DFT results

Sc3InSi4O14 (C2, No. 5) by PBE -> m_e* 0.68 m_e